With DFT (r2SCAN), we obtain for Hf3Si3SbAs2 (space group C2/m) a magnetic moment per atom of 0.0 μB per atom.
Calculations on Rh2CoGe (space group Fm-3m) with DFT (r2SCAN) yield a magnetic moment per atom of 0.7 μB per atom.
With DFT (r2SCAN), we obtain for D019 YAl3 (space group P63/mmc) a magnetic moment per atom of 0.0 μB per atom.
Calculations on ordered Hg0.2Zn0.8Se0.2S0.8 (space group I-4) with r²SCAN+rVV10 yield a magnetic moment per atom of 0.0 μB per atom.
Calculations on Hf3AlBiN2 (space group P2/m) with DFT (r2SCAN) yield a magnetic moment per atom of 0.0 μB per atom.
Calculations on Nb2Co21C6 (space group Fm-3m) with DFT-PBEsol yield a magnetic moment per atom of 0.6 μB per atom.
Calculations on ReIr2 (space group Cmcm) with DFT (r2SCAN) yield a magnetic moment per atom of 0.0 μB per atom.
Calculations on SrY11Zn2Se10 (space group P4/nmm) with DFT (r2SCAN) yield a magnetic moment per atom of 0.0 μB per atom.
With DFT (r2SCAN), we obtain for Y3Al4Si5 (space group R-3m) a magnetic moment per atom of 0.0 μB per atom.
Calculations on Ge17Se2 (space group P-4m2) with r²SCAN+rVV10 yield a magnetic moment per atom of 0.0 μB per atom.
With r²SCAN+rVV10, we obtain for InGaTe2 (space group C2/c) a magnetic moment per atom of 0.0 μB per atom.
Calculations on Zr2InC MAX phase with DFT-PBEsol yield a magnetic moment per atom of 0.0 μB per atom.
Calculations on Ta4V3B4C4 (space group Immm) with DFT-PBEsol yield a magnetic moment per atom of 0.0 μB per atom.
Calculations on Ca2TaO4 (space group Pbca) with DFT (r2SCAN) (remark: the magnetic order is undecided) yield a magnetic moment per atom of 0.0 μB per atom.
With hybrid DFT (HSE06), we obtain for Na8CaZnW2N8 (space group C2) a magnetic moment per atom of 0.0 μB per atom.
With DFT (r2SCAN), we obtain for tetragonal boropollucite CsSi2BO6 a magnetic moment per atom of 0.0 μB per atom.
Calculations on BeHfN2 (space group Cm) with DFT (r2SCAN) yield a magnetic moment per atom of 0.0 μB per atom.
With r²SCAN+rVV10, we obtain for HfS2 (space group Ibam) a magnetic moment per atom of 0.0 μB per atom.
With DFT (r2SCAN), we obtain for MgH2 (space group P-3m1) a magnetic moment per atom of 0.0 μB per atom.
With hybrid DFT (HSE06), we obtain for MgZnSiO4 (space group P4_122) a magnetic moment per atom of 0.0 μB per atom.
With r²SCAN+rVV10, we obtain for Na2SrTh2Mg4P4N2S (space group I4/mmm) a magnetic moment per atom of 0.0 μB per atom.
Calculations on CaNi3ZnC (space group P6/mmm) with DFT (r2SCAN) yield a magnetic moment per atom of 0.0 μB per atom.
With r²SCANh, we obtain for KSr2YTe4 (space group Cmmm) a magnetic moment per atom of 0.0 μB per atom.
Calculations on TaRh2 (space group Pnma) with DFT (r2SCAN) yield a magnetic moment per atom of 0.0 μB per atom.
With DFT (r2SCAN), we obtain for VNi (space group I41/amd) a magnetic moment per atom of 0.8 μB per atom.
Calculations on Ag3ScI6 (space group P31m) with DFT (r2SCAN) yield a magnetic moment per atom of 0.0 μB per atom.
Calculations on Ca5Si4B30 (space group Amm2) with DFT (r2SCAN) yield a magnetic moment per atom of 0.0 μB per atom.
Calculations on CdTa3S6 (space group P6_322) with DFT (r2SCAN) yield a magnetic moment per atom of 0.0 μB per atom.
Calculations on Pd5HgP (space group P4/mmm) with DFT (r2SCAN) yield a magnetic moment per atom of 0.0 μB per atom.
With DFT (r2SCAN), we obtain for K2Cu2HfTe4 (space group P4_2/mcm) a magnetic moment per atom of 0.0 μB per atom.
Calculations on BiInO2F2 (space group P2/c) with r²SCAN+rVV10 yield a magnetic moment per atom of 0.0 μB per atom.
Calculations on VAlSi30C32 (space group P-43m) with r²SCAN+rVV10 yield a magnetic moment per atom of 0.0 μB per atom.